gas-phase dissociative ionization e⁻ + SiHMeCl2 → SiHMeCl + Cl⁺ + 2 e⁻
functional: r2SCAN-D4//ωB97X-D3(BJ)
remark: not checked against measurements
thermochemical threshold at 0 K: 17.76 eV

vacuum-separated Hf₀.₅Zr₀.₅O₂ (-111) slab containing 2 cation layers and constructed from the monoclinic structure (space group P21/c), Hf and Zr in alternate planes, with 4 × (O replaced by 2 F) on each face per 44 Å² cell
functional: r2SCAN+rVV10
remark: not checked against measurements; it may have no barrier to the lower form; only metastable
mean bond length of oxygen with 3 cation neighbours on the face of lower vacuum level E_vac: 2.11 Å
average Bader charge QB of oxygen with 3 neighbouring cations at the face where the vacuum level is lower: -1.30 e
mean bond length of oxygen with 4 cation neighbours on the face of lower vacuum level E_vac: 2.19 Å
average Bader charge QB of oxygen with 4 neighbouring cations at the face where the vacuum level is lower: -1.33 e

Al(CH₃)₃F* + TaF₄* → Al(CH₃)₂F* + Ta(CH₃)F₄* step on the (110) surface of Al₃Ta with Al termination
functional: optB88-vdW//rev-vdW-DF2
remark: this method puts whole depositions too far uphill
ΔrE for separately adsorbed species: -0.27 eV

hydroxylated α-Al₂O₃(0001) slab carrying 15.3 bridging OH groups per square nanometer of surface, Hf atom (in C13H17HfO; bonded to O and 6 C, and to 3 O of the surface) of the adsorbed product of the step O-H* + Hf(MeCp)2Me(OMe) → O-Hf(MeCp)2(OMe)* + CH4, coverage 0.73 per nm²
functional: PBEsol ΔSCF on r2SCAN+rVV10 geometries
remark: not checked against measurements; the product may have lower forms; less sure for a transition metal in a compound
core-level Hf 4f7/2 binding-energy shift (relative to Hf bonded to O and 11 C in gaseous Hf(MeCp)2Me(OMe)): -0.86 eV

a single Ru adatom on Re(0001)
functional: r2SCAN+rVV10
remark: this method missed its lab check on metal adatoms
Eb of the adatom relative to the free atom (negative = bound): -5.625 eV

electron-attachment-induced fragmentation of vapor-phase Si₂F₆ into SiF₃SiF₂⁻ and neutral F, parent molecule: hexafluorodisilane
functional: B2GP-PLYP-D3(BJ)//ωB97X-D3(BJ)
remark: not checked against measurements
thermochemical threshold at 0 K: 4.31 eV

arsenic-doped 4H-SiC (P6_3mc) containing 1.3×10²¹ cm⁻³ of substitutional As_Si (2.78% of that sublattice), periodic array of neutral dopants, site beside 4 C (quasi-cubic), at the undoped r2SCAN lattice, site symmetry 3m, no spin-orbit coupling
functional: LAK on r2SCAN geometries
remark: not checked against measurements; another form is close in energy, and other methods may prefer it
number of conduction electrons per impurity atom: 1

OH/H-terminated Si(100)-(2×1) (one of each per dimer, all OH on the same side of the dimer row), reaction O-H* + MgCp2 → O-Mg(C5H5)* + CpH (first ligand exchange), 1.18 nm² cell
functional: HSE06-D3(BJ)//r2SCAN+rVV10
remark: not checked against measurements
ΔE from infinitely separated reactants to infinitely separated products: -0.85 eV
ΔE (separated reactants → adsorbed products, before desorption): -0.97 eV
gaseous product desorption energy: 0.12 eV